DFT results

Calculations on a (210)-oriented orthorhombic Ru2P surface (Pnma) with RPBE yield an activation barrier Ea for dissociating gaseous H2O on the surface, calculated with the RPBE functional of 0.52 eV, a ΔE‡(H2O* dissociation, RPBE) of 0.73 eV, a RPBE transition-state energy for H2O dissociation of 0.52 eV, a DFT-RPBE adsorption energy Ead of molecularly adsorbed H2O of -0.21 eV and a DFT-RPBE energy of side-by-side H2O dissociation products of 0.20 eV. Calculations on a (101)-oriented MnP-type MoAs surface with RPBE yield an activation barrier Ea for dissociating gaseous H2O on the surface, calculated with the RPBE functional of 0.49 eV, a ΔE‡(H2O* dissociation, RPBE) of 0.74 eV, a RPBE transition-state energy for H2O dissociation of 0.49 eV, a DFT-RPBE adsorption energy Ead of molecularly adsorbed H2O of -0.25 eV and a DFT-RPBE energy of side-by-side H2O dissociation products of 0.26 eV. With RPBE, we obtain for the (010) surface of UAl3Si (Cmmm) (remark: on (010), nearest to Al) an activation barrier Ea for dissociating gaseous H2O on the surface, calculated with the RPBE functional of 0.25 eV, a ΔE‡(H2O* dissociation, RPBE) of 0.49 eV, a RPBE transition-state energy for H2O dissociation of 0.25 eV and a DFT-RPBE energy of side-by-side H2O dissociation products of -1.32 eV.